Calculated properties

r2SCAN gives NbDySr₂O₆ (space group P2₁/c, monoclinic) a root mean square displacement (RMSD) of Nb along the crystallographic a axis at 298 K of 0.058 Å, a square root of the b-axis mean-square displacement of Nb at 298 K of 0.058 Å, a root-mean-square displacement of niobium along the c axis at 298 K of 0.058 Å, a root mean square displacement (RMSD) of O along the crystallographic a axis at 298 K of 0.090 Å, a square root of the b-axis mean-square displacement of O at 298 K of 0.093 Å and a root-mean-square displacement of oxygen along the c axis at 298 K of 0.092 Å.

r2SCAN gives AuNdGe (space group P6₃mc, hexagonal) a root-mean-square displacement of neodymium along the c axis at 298 K of 0.085 Å, a square root of the mean-square displacement (MSD) of Nd along an axis normal to c at 298 K of 0.093 Å, a root-mean-square displacement of gold along the c axis at 298 K of 0.119 Å, a square root of the mean-square displacement (MSD) of Au along an axis normal to c at 298 K of 0.084 Å, a root-mean-square displacement of germanium along the c axis at 298 K of 0.120 Å and a square root of the mean-square displacement (MSD) of Ge along an axis normal to c at 298 K of 0.078 Å.

r2SCAN+rVV10 gives BiCa₄NTe (space group Cmcm, orthorhombic) a root mean square displacement (RMSD) of N along the crystallographic a axis at 298 K of 0.080 Å, a square root of the b-axis mean-square displacement of N at 298 K of 0.099 Å, a root-mean-square displacement of nitrogen along the c axis at 298 K of 0.080 Å, a root mean square displacement (RMSD) of Te along the crystallographic a axis at 298 K of 0.099 Å, a square root of the b-axis mean-square displacement of Te at 298 K of 0.091 Å and a root-mean-square displacement of tellurium along the c axis at 298 K of 0.100 Å.

r2SCAN+rVV10 gives AlBiSe (space group P2₁/m, monoclinic) a root mean square displacement (RMSD) of Se along the crystallographic a axis at 298 K of 0.128 Å, a square root of the b-axis mean-square displacement of Se at 298 K of 0.110 Å and a root-mean-square displacement of selenium along the c axis at 298 K of 0.156 Å.